Computed values

MoNb₂TaS₈ (P6̄m2); MS-PBEl; N(E) within ~0.4 eV of EF 0.347 states/eV per atom; DOS spin polarization near EF -29.36 %; highest spin magnetic moment among all atomic sites 0.566 μ_B
Ag₂Ba (P6/mmm), (112̄0) slab, 14.4 Å thick; DFT (LDA); N(E) within ~0.2 eV of EF 0.355 states/eV per atom
La₈SbP₃Te₄ (R3̄m), Se_P defect, on 1 of 6 sublattice sites; DFT-r2SCAN; ΔE_sub -0.72 eV
LaBa₂SbO₆ (C2/m), Bi_Sb defect, on 1 of 4 sublattice sites; BLYP+D3 (remark: doubtful: it includes the strain energy of another functional's geometry); ΔE_sub 2.10 eV
Cu₃Ag₂Pd₄ (C2/m), neutral Va_Ag defect, calculated in a cell of 36 atoms; DFT-r2SCAN; average nearest-neighbor outward relaxation at the defect site -0.064 Å; maximum change in position of a host atom 0.112 Å
kesterite ZnCu₂GeTe₄; r2SCANh; theoretical ε(lowest unoccupied) − ε(highest occupied) 0.599 eV
CdIn2SnAs2P2 (Fmm2); DFT-r2SCAN; formation energy -0.28 eV per atom
Cd₂STe (Cm), neutral Va_Cd defect (site 2 of 4), calculated in a cell of 32 atoms; DFT-r2SCAN (remark: doubtful: the moment doesn't fit the electron count, so bands are partly filled on this k-mesh); total magnetic moment per cell 0.891 μ_B; highest spin magnetic moment among all atomic sites 0.194 μ_B
ZnCs₂F₅ (P4/mmm); WC; N(E) within ~0.4 eV of EF 0.575 states/eV per atom
MoV₅ (Cmmm), (100) slab, 6.3 Å thick; DFT-PBEsol; N(E) within ~0.2 eV of EF 1.498 states/eV per atom
Rb2NaMnH6 (P-3m1), (11-20) surface, 11.9 Å film; revTPSS; highest spin magnetic moment among all atomic sites 2.099 μ_B
delta-Al₃Pd₂, Ni_Al defect (11-fold site), on 1 of 27 sublattice sites; DFT-HSE06; N(E) within ~0.4 eV of EF 0.226 states/eV per atom
ErCo2Ge2 (I4/mmm), (100) surface, 7.8 Å film; DFT-PBEsol (remark: doubtful); N(E) within ~0.2 eV of EF 1.963 states/eV per atom
ZrTi7N8 (Cmmm), neutral N vacancy (site 2 of 3), 32-atom cell; DFT-r2SCAN; N(E) within ~0.4 eV of EF 0.418 states/eV per atom
SbBO₃ (P1̄), 2D slab, 1 monolayer; rVV10; cleavage energy 0.48 J/m2
KGeTe₃ (P1̄), Sr_K defect, on 1 of 6 sublattice sites; DFT-r2SCAN; ΔE_sub -0.89 eV